Calculated properties

Formula & Symmetry & System & Theory & Remark & Result \\
\hline
c-BP & - & substitutional Mg on the B site & r²SCAN with HSE06 band edges & this method missed its lab check & acceptor level (−/0) above Ev 0.77 eV; acceptor level (−/0) below Ec 1.19 eV \\
Bi on In's site in free-standing monolayer InSe & - & - & r²SCAN+rVV10 with spin–orbit coupling & such values missed their lab check & double donor level (+/2+) above Ev -0.23 eV; double donor level (+/2+) below Ec 2.28 eV; vacuum-aligned ε(+2/+1) -6.47 eV; donor level (0/+) above Ev 0.37 eV; donor level (0/+) below Ec 1.68 eV; vacuum-aligned ε(+1/0) -5.88 eV \\
zinc-blende ZnS & - & substitutional Sb on the S site & hybrid DFT (HSE06) & the host's gap may be too narrow; not checked against measurements & donor level (0/+) above Ev 0.89 eV; donor level (0/+) below Ec 2.48 eV; acceptor level (−/0) above Ev 1.53 eV; acceptor level (−/0) below Ec 1.85 eV \\
chlorine adatom on free-standing single-layer 1T-ZrSe2 & - & - & hybrid DFT (HSE06) & a shallow level, mostly set by the cell's size; depends on the cell's size; one charge is never the lowest in HSE06 (negative U); such values missed their lab check & acceptor level (−/0) above Ev 0.19 eV; acceptor level (−/0) below Ec 1.02 eV; vacuum-aligned ε(0/-1) -5.99 eV \\
monoclinic HfO2 & P21/c & Se on O's site, on the O site with 4 Hf neighbours at a mean 2.20 Å, net spin 0 μB at charge +6 and 1 μB at charge +5, in a metastable form at charge +6 & DFT (r2SCAN) & it has rearranged away from the named sites; one charge is never the lowest (negative U); an unsure charge correction; one charge would lose its carrier to a band; this method missed its lab check & transition level (5+/6+) above Ev -0.36 eV; transition level (5+/6+) below Ec 4.95 eV \\
Fe_Mo in free-standing monolayer 2H-MoTe2 & - & - & r²SCAN+rVV10 & such values missed their lab check & double donor level (+/2+) above Ev -0.48 eV; double donor level (+/2+) below Ec 1.65 eV; vacuum-aligned ε(+2/+1) -5.55 eV; donor level (0/+) above Ev 0.15 eV; donor level (0/+) below Ec 1.03 eV; vacuum-aligned ε(+1/0) -4.93 eV \\
wurtzite GaN & - & substitutional K on the Ga site, net spin 0 μB at charge +2 and 1 μB at charge +1 & hybrid DFT (HSE06) & the spin is unsure; may be a broken-symmetry spin state & double donor level (+/2+) above Ev 0.30 eV; double donor level (+/2+) below Ec 2.91 eV \\
m-ZrO2 & - & O monovacancy next to an O monovacancy, in its lowest form at each charge & DFT (r2SCAN) & its two charges lie on unlike sites or axes; not checked against measurements & acceptor level (−/0) above Ev 3.93 eV; dε(0/-1)/dP, referenced to the VBM 8 meV/GPa; d(EC − ET)/dp, 0/-1 level -7 meV/GPa \\
yttrium adatom on a free-standing trigonal-prismatic (2H) MoS2 monolayer & - & - & hybrid DFT (HSE06) & such values missed their lab check & double donor level (+/2+) above Ev 0.62 eV; double donor level (+/2+) below Ec 1.60 eV; vacuum-aligned ε(+2/+1) -5.75 eV \\
substitutional N at the O site in a-InGaZnO with In:Ga:Zn = 1:2:1 & - & at an O site originally bonded to Ga at 1.84 Å, Zn at 1.88 Å, Ga at 1.88 Å & hybrid DFT (HSE06) & a learned potential made the glass; not checked against measurements, and a related check on crystals missed; one site in one model; may include the glass's own relaxation & transition level (−/+) above Ev 2.35 eV \\
Cr on Hf's site in free-standing monolayer 1T-HfS2 & - & - & rev-vdW-DF2 & depends on the cell's size; one charge is never the lowest in HSE06 (negative U); such values missed their lab check & donor level (0/+) above Ev -0.68 eV; donor level (0/+) below Ec 1.90 eV; vacuum-aligned ε(+1/0) -7.20 eV \\
one excess Sb atom in hydrogenated a-SiN at 20 at.% H & - & mean over cells' lowest sites & r²SCAN+rVV10 on r²SCAN geometries & not checked against measurements; the glass is a bond-switching model; the guest binds to a flaw of the glass in some cells & triple donor level (2+/3+) above Ev 0.38 eV; double donor level (+/2+) above Ev 0.66 eV; donor level (0/+) above Ev 1.45 eV; acceptor level (−/0) above Ev 2.02 eV \\
MgO & Fm-3m & interstitial Ti & r²SCAN with HSE06 band edges & a lower state may be missing; the guest may have taken a host atom's site; less sure for a partly filled d or f shell; an unsure finite-size correction; the host's gap may be too narrow & transition level (3+/4+) above Ev 2.07 eV; transition level (3+/4+) below Ec 4.47 eV \\
diamond cubic Si & Fd-3m & Y on Si's site, in its lowest form at each charge & DD-r²SCAN & - & acceptor level (−/0) above Ev 0.53 eV; dε(0/-1)/dP, referenced to the VBM -14 meV/GPa; d(EC − ET)/dp, 0/-1 level -3 meV/GPa \\
Mn atom at an interstitial site inside a suspended 2H-WS2 monolayer & - & - & dielectric-dependent range-separated hybrid r²SCAN & the same atoms are lower as another defect; such values missed their lab check & donor level (0/+) above Ev 1.64 eV; donor level (0/+) below Ec 1.29 eV; vacuum-aligned ε(+1/0) -4.79 eV; acceptor level (−/0) above Ev 1.93 eV; acceptor level (−/0) below Ec 1.00 eV; vacuum-aligned ε(0/-1) -4.50 eV \\
nitrogen-on-oxygen substitutional defect in InGaZnO4 (amorphous, low density, 4.75 g/cm³) & - & mean over sites & hybrid DFT (HSE06) & a learned potential made the glass; not checked against measurements, and a related check on crystals missed & transition level (−/+) above Ev 1.64 eV \\